Calculated properties

| Compound | Case | Functional | Remark | Work-function-corrected Nb 3d5/2 binding energy shift vs. Nb with 5 bonded Cl neighbours in NbCl5 vapour (Φ of the adsorbate-free surface added) [eV] |
|---|---|---|---|---|
| bare NiSi(010), in the setting Pnma, whose b is the shortest axis | Nb atom (in Cl3Nb; bonded to 3 Cl, and to 4 Si and 4 Ni of the surface) of reacted NbCl5 (split into Cl3Nb (on Ni and Si), Cl (on Si) and Cl (on Ni and Si)), coverage 0.89 per nm² | RPBE ΔSCF on r2SCAN+rVV10 geometries | not checked against measurements; the thin slab distorts; the surface is metastable, as it has a lower form; other products may be lower; less sure for a transition metal in a compound | -6.19 |